Formula	Symmetry	observed	Functional	Remark	Computed band gap [eV]
C6H3Br3N2	Pca21	-	hybrid DFT (HSE06)	-	4.68
BaCoIrO6	P312	-	hybrid DFT (HSE06)	-	1.16
brannerite-type cadmium metavanadate	-	-	GW (G₀W₀@r2SCAN)	-	3.86
Pd7InAs2Te2	I4/mmm	-	DFT (r2SCAN)	-	0.00
K2AuAs	Cmcm	-	hybrid DFT (HSE06)	-	1.54
CsCuCo2Cl8	R-3	-	hybrid DFT (HSE06)	-	0.87
Ba3ZrS5	I4/mcm	-	hybrid DFT (HSE06)	-	2.34
Y2Pt3AgSn4	P-4m2	-	DFT (r2SCAN)	-	0.00
Rb2SrP4O12	I-4	-	hybrid DFT (HSE06)	-	7.56
Sr3Ir2O7	P2/c	Sr3Ir2O7 (phase not stated): band gap 0.18 eV (charge gap, approximate)	hybrid DFT (HSE06)	-	1.34
C8H10Mn3N8O10	P21/c	-	hybrid DFT (HSE06)	-	2.95
Ta5Mn	Cmmm	-	DFT (r2SCAN)	-	0.00
Pt9InGa2	P4/mmm	-	DFT (r2SCAN)	-	0.00
Mg8Sn3Si	Pm-3m	-	hybrid DFT (HSE06)	-	0.34
UMoO5	Pcca	-	hybrid DFT (HSE06)	-	2.03
C6S4I4	P-1	-	r2SCAN+rVV10	-	1.13
CuZnAs2O7	P21/c	-	DFT (r2SCAN)	-	1.65
half-Heusler ZrCoSb	F-43m	-	hybrid DFT (HSE06)	-	1.57
TlCoCrF6	Cm	-	r2SCAN+U	-	2.74
Li3NdBi2	P-3m1	-	DFT (r2SCAN)	4f levels left out	0.00
LaScIrO6	P-31c	-	hybrid DFT (HSE06)	-	2.01
CuRuBr6	C2/m	-	r2SCAN+rVV10	-	0.68
zinc indium selenide	Fd-3m	ZnIn2Se4 (phase not stated): band gap 1.82 eV (single crystal, photoelectric measurements)	hybrid DFT (HSE06)	-	1.19
PmSmY2N4	P2/m	-	DFT (r2SCAN)	4f levels left out	0.33